Simulation summary

vacancy-ordered double perovskite potassium hexachloropalladate; r²SCAN; K/G 1.88; longitudinal speed of sound 3.27 km s⁻¹; S-wave velocity V$_S$ 1.82 km s⁻¹; average elastic wave velocity v$_m$ 2.03 km s⁻¹; Debye temperature 204 K; glass limit of κ$_{lat}$ 0.44 W/(m·K)
Mg$_2$Si$_2$Y in #123; r²SCAN (remark: metallic, and in good metals electrons carry most of the heat); K/G 1.55; longitudinal speed of sound 6.57 km s⁻¹; S-wave velocity V$_S$ 3.87 km s⁻¹; average elastic wave velocity v$_m$ 4.29 km s⁻¹; Debye temperature 470 K; glass limit of κ$_{lat}$ 1.1 W/(m·K)